DFT results

Compound, Space group, System, Theory, Density of states within about 0.2 eV of the Fermi level [states/eV per atom]
TlSbPBr, R3m, +1.6% biaxial strain in the (0001) plane, DFT-r2SCAN, 0.074